First-principles data

rhombohedral C3Ga4 (R-3m) was studied in DFT-PBEsol, where its elastic modulus C33 equals 259.2 GPa, its elastic modulus C44 equals 90.60 GPa, its isotropic Poisson ratio (VRH) equals 0.217, its polycrystalline longitudinal sound velocity equals 6.832 km/s, its transverse elastic wave velocity in the polycrystal equals 4.107 km/s and its Debye temperature from elastic wave velocities equals 586.6 K. a monoclinic C3CaCd2N6(010) slab (C2/m) (5.3 Å thin film) was studied in PBE0@PBE, where its CBM depth below vacuum equals 2.12 eV. Neutral antisite antimony on the selenium sublattice (site 2 of 4) in trigonal Bi3S2Sb3Se4 (P3m1) (36-atom supercell, referenced to the pure elements) was studied in rev-vdW-DF2, where its E_form equals 1.11 eV. Within DFT (LDA), a (101)-oriented film of silver monoxide (AgO) (thickness: approx. 8 Å) is found to have a N(E) within ~0.2 eV of EF of 0.571 states/eV per atom. Within DFT-PBE, TiNbO4 (Pc) is found to have a N(E) within ~0.4 eV of EF of 0.517 states/eV per atom. Within PET-MAD-S 1.6 (machine-learned potential), the (110) surface of zinc-blende InSb (F-43m) (11.5 Å film) is found to have a surface energy per unit area of 0.47 J/m². an orthorhombic Fe5Ni(010) slab (Cmmm) (7.8 Å thin film) was studied in DFT-PBEsol, where its N(E) within ~0.2 eV of EF equals 1.090 states/eV per atom, its electron spin polarization in an energy window around EF equals -7.40 % and its max. atomic spin moment ms equals 2.714 μB. A neutral H interstitial in Cu2GaAlO4 (C2/m) (under +2.4% of biaxial strain in the (10-10) plane, 32-atom cell) was studied in DFT-PBEsol (remark: doubtful), where its total spin magnetic moment of the cell equals 0.125 μB and its max. atomic spin moment ms equals 0.027 μB.